When Sr2Zn3Al4Si (P-4m2) is calculated with r2SCAN, the V<sub>zz</sub>(Sr) is -2.21 ×10²¹ V/m², the asymmetry parameter of the electric field gradient at Sr is 0.94, the Sr NQCC (absolute value) is 16.3 MHz, the highest nuclear quadrupole resonance frequency of strontium is 2.51 MHz, the V<sub>zz</sub>(Si) is -2.82 ×10²¹ V/m² and the asymmetry parameter of the electric field gradient at Si is 0.00. We ran r2SCAN+rVV10 on Cs<sub>4</sub>Na<sub>2</sub>BiP (#187) and found that its volume is 41.6 A^3/atom. We ran r2SCAN on Hf2MoCr3 (R-3m) and found that its Mo NQCC (absolute value) is 2.31 MHz, its highest nuclear quadrupole resonance frequency of molybdenum is 0.666 MHz, its V<sub>zz</sub>(Cr) is -1.29 ×10²¹ V/m², its asymmetry parameter of the electric field gradient at Cr is 0.91, its Cr NQCC (absolute value) is 4.68 MHz and its highest nuclear quadrupole resonance frequency of chromium is 2.64 MHz. When WPd6Pt2 (C2/m) is calculated with r2SCAN, the E<sub>f</sub> is -0.15 eV atom⁻¹.